Simulation summary

| formula | case | method | remark | result |
|---|---|---|---|---|
| O vacancy near the interface of HfO₂/SiO₂ on Si(110) | 1.2 Å into the amorphous SiO2 from interface 1, the upper (110) face of Si against SiO2, total charge 0, reaction: Si-Si + H2 → Si-H + H-Si | r²SCAN+rVV10 | one path at one site in one model; not checked against measurements | forward reaction barrier 1.33 eV; Ea,rev 2.54 eV; energy of the final state relative to the initial state -1.21 eV |
| a Si dangling bond (backed by three O) near the interface of SiO2 on Si0.75Ge0.25(110) strained to Si | 4.3 Å into the amorphous SiO2 from interface 2, total charge 0, reaction: Si• + H2 → Si-H + H | r²SCAN+rVV10 | one path at one site in one model; the reactants have a lower arrangement; the same calculation in HSE06 missed its lab check | forward reaction barrier 0.23 eV |
| regular indium-oxygen bond near the interface of amorphous Al₂O₃ on amorphous InGaZnO₄ | 2.0 Å into the amorphous InGaZnO4 from interface 1, total charge 0, reaction: among the atoms of In-O + HF, a step that breaks In-O, In-O, In-O, In-O, Zn-O, O-Al and O-H and forms In-O, In-O, In-F, In-O, O-Al, O-Al and O-H | RPBE | one path at one site in one model; a more direct path may be much lower; not checked against measurements | forward reaction barrier 0.71 eV; Ea,rev 1.00 eV |
| SiO2 on Si(001) (model 2) | Si dangling bond (backed by three Si, a model of the Pb1 centre) near the interface, 1.1 Å into the Si from interface 2, total charge +1, reaction: Si-H + H in a bond of the channel → bare Si + H2 | hybrid DFT (HSE06) | one path at one site in one model; an end point may not be fully relaxed; this method missed its lab check | forward reaction barrier 0.88 eV; Ea,rev 0.42 eV; energy of the final state relative to the initial state 0.46 eV |
| As• defect bonded to one each of Al, Ga and In near the Al₂O₃/In₀.₅Ga₀.₅As(001) (As-terminated) interface | 1.0 Å into the In0.5Ga0.5As from interface 2, the lower As-terminated (001) face of In0.5Ga0.5As against Al2O3, total charge 0, reaction: As-H + HF → As-F + H2 | hybrid DFT (HSE06) | one path at one site in one model; an end point may not be fully relaxed; more than one step, with one saddle converged; the path dips below its start; not checked against measurements | forward reaction barrier 1.06 eV |
| a Si dangling bond (backed by two Ge and one O) near the interface of HfO2/SiO2 on Si0.75Ge0.25(001) strained to Si | 0.4 Å into the Si0.75Ge0.25 from interface 4, the lower (001) face of Si0.75Ge0.25 against SiO2, total charge 0, reaction: among the atoms of Si• + H2S, a step that breaks Hf-S and forms Si-S and Hf-H | LC-ωPBE | one path at one site in one model; a more direct path may be much lower; not checked against measurements | forward reaction barrier 0.91 eV; Ea,rev 0.31 eV |
| oxygen vacancy (V_O) close to the interface between amorphous HfO₂ and amorphous In₃GaZn₂O₈ | 2.8 Å into the amorphous In3GaZn2O8 from interface 2, total charge 0, reaction: the O vacancy + H2 → 2 H on its cations | hybrid DFT (HSE06) | one path at one site in one model; not checked against measurements | forward reaction barrier 0.68 eV; Ea,rev 1.13 eV; energy of the final state relative to the initial state -0.45 eV |
| threefold-coordinated C atom (Si_3≡C•) near the interface of SiO₂ on polar 4H-SiC faces | 0.8 Å into the 4H-SiC from interface 2, the C face, (000-1), of 4H-SiC against SiO2, total charge 0, reaction: C-H → bare C + H in a nearby bond | HISS | one path at one site in one model; the same calculation in HSE06 missed its lab check | forward reaction barrier 3.90 eV; Ea,rev 0.27 eV; energy of the final state relative to the initial state 3.63 eV |